DFT results

compound, symmetry, system, method, remark, result
Sc2PtAg, P4/mmm, -, r2SCAN, -, field gradient Vzz (Pt) 6.25 ×10²¹ V/m²; field gradient's asymmetry (Pt) 0.00
Cd (0001)–graphite-type C (0001) interface, -, -, r2SCAN+rVV10, this method failed its lab check, work of separation 0.45 J/m²; work of adhesion (at most twice the metal's surface energy) 0.45 J/m²
ordered GaSb0.25As0.75, P-43m, O at the Sb position, HSE06, -, transition level above valence band (+1/-1) 0.68 eV; transition level below conduction band (+1/-1) 0.18 eV
Pd8Au2Sn, C2/m, -, r2SCAN, -, field gradient Vzz (Au) 0.86 ×10²¹ V/m²; field gradient's asymmetry (Au) 0.85; quadrupole coupling size (Au) 11.3 MHz; highest NQR line (Au) 6.31 MHz
InSb3S6, P21/m, -, r2SCAN with spin–orbit coupling, "The undoped crystal's own electrons and holes change the coefficient by 10 μV/K or more up to 10¹⁸ per cm³ at 900 K, and the second set's often at heavier doping and lower temperature too. Those values hang on the gap, and on giving electrons and holes the same relaxation time. r2SCAN usually makes a gap too narrow. HSE06 gives these bands a gap of 1.73 eV", "undoped Seebeck coefficient (best conducting, 600 K) -664 μV/K; undoped Seebeck coefficient (second, 600 K) 1004 μV/K; undoped Seebeck coefficient (third, 600 K) 329 μV/K; undoped Seebeck coefficient (third, 900 K) 177 μV/K"
GeSi2O6, C2/c, temperature: 300 K, r2SCAN, -, lattice thermal conductivity 5.8 W/(m K); isotopically pure lattice thermal conductivity 5.8 W/(m K); lattice thermal conductivity in 100 nm grains 4.7 W/(m K); lattice thermal diffusivity 3.1 mm²/s; heat capacity weighted anharmonic linewidth percent of frequency 1.8
PdPt2Sn4, C2/m, -, r2SCAN, -, field gradient Vzz (Pt) -16.5 ×10²¹ V/m²; field gradient's asymmetry (Pt) 0.28
Ba8NiPdAu2, P2/m, -, r2SCAN, -, field gradient Vzz (Au) 8.15 ×10²¹ V/m²; field gradient's asymmetry (Au) 0.53; quadrupole coupling size (Au) 108 MHz; highest NQR line (Au) 56.3 MHz
CrSnSe3, P21/m, -, r2SCAN with spin–orbit coupling, -, "orbital moments (spins along [1 0 −0.29], Cr) 0.001 μB; orbital moments (spins along [1 0 −0.29], Sn) -0.003 μB; orbital moments (spins along b, Cr) -0.009 μB"
Mg5Pt6Au, Immm, 197Au Mössbauer spectrum, r2SCAN, -, quadrupole splitting (Au) -1.14 mm/s; field gradient Vzz (Au) -10.7 ×10²¹ V/m²; field gradient's asymmetry (Au) 0.18
La2Pd2O5, P42/m, hole transport, HSE06 with spin–orbit coupling, "The holes are so heavy that they may hop rather than move in bands, which the calculation assumes", highest power factor over relaxation time (300 K) 6.8 ×10¹⁰ W/(m K² s); highest power factor over relaxation time (600 K) 8.0 ×10¹⁰ W/(m K² s); highest power factor over relaxation time (900 K) 8.8 ×10¹⁰ W/(m K² s)
P-4m2 AlInP2 (100) [zincblende (110)]/Pnma PbBi2S4 (001) interface, -, -, r2SCAN+rVV10 with HSE06 band edges, this method missed its lab check, conduction offset (film less substrate) 0.96 eV
RbHgI3·H2O, Cc, -, r2SCAN+rVV10, -, field gradient Vzz (Hg) -14.6 ×10²¹ V/m²; field gradient's asymmetry (Hg) 0.90
Mn(SO4)2, P-1, -, r2SCAN+U+rVV10, -, electron mass within layers 3.2 m_e; electron density of states mass 6.7 m_e; effective density of conduction states at 300 K 4.3e+20 per cm³; distance to the next conduction band of its spin 0.21 eV; hole mass 5.6 m_e; hole mass within layers 5.3 m_e
K3PbIrO6, R-3c, -, r2SCAN shifted to the HSE06 gap, -, refractive index at 589 nm 3.95
1L-Bi2Te2S/1L-In2Se3-tet, -, -, HSE06 with a spin-orbit shift, -, calculated lower sheet's gap 1.504 eV; calculated upper sheet's gap 0.576 eV
BaHgGeS4, Ama2, -, r2SCAN+rVV10, -, quadrupole coupling size (Hg) 271 MHz; highest NQR line (Hg) 141 MHz
Hg2TcBr8, C2/m, -, r2SCAN+rVV10 shifted to the HSE06 gap, -, refractive index at 589 nm (nearly perpendicular to the bc plane) 2.62; refractive index at 589 nm (along b) 2.67; refractive index at 589 nm (at 4° from c) 2.75
CaSc2O4 (calcium scandium oxide), Pnma, "neutral vacancy on the Sc sublattice, Wyckoff position 4c at (0.07, 0.25, 0.39), Sc-rich limit", r2SCAN, ends as Ca on Sc's site beside a vacancy of Ca, defect formation energy 13.04 eV
CoIr, R-3m, -, r2SCAN, -, quadrupole coupling size (Ir) 191 MHz; highest NQR line (Ir) 95.6 MHz
Mg2AuInSe4, I-42m, -, r2SCAN+rVV10, -, quadrupole coupling size (Au) 35.5 MHz; highest NQR line (Au) 17.7 MHz
BaGa2SiO6, C2/c, temperature: 300 K, r2SCAN, -, lattice thermal conductivity (a) 1.8 W/(m K); lattice thermal conductivity (b) 0.98 W/(m K); lattice thermal conductivity (c) 2.8 W/(m K)
Pb3Zn3WO6(PO4)2, P321, -, r2SCAN, -, "rms displacement at 298 K (Pb, c) 0.113 Å; rms displacement at 298 K (Pb, perpendicular to c) 0.121 Å; rms displacement at 298 K (Zn, c) 0.087 Å; rms displacement at 298 K (Zn, perpendicular to c) 0.097 Å; rms displacement at 298 K (W, c) 0.080 Å; rms displacement at 298 K (W, perpendicular to c) 0.088 Å"
Ru2Ge3, Pbcn, electrons, HSE06, -, Seebeck coefficient at 900 K (doping 1e+19 per cm³) -556 μV/K; Seebeck coefficient at 900 K (doping 1e+20 per cm³) -388 μV/K; Seebeck coefficient at 900 K (doping 1e+21 per cm³) -197 μV/K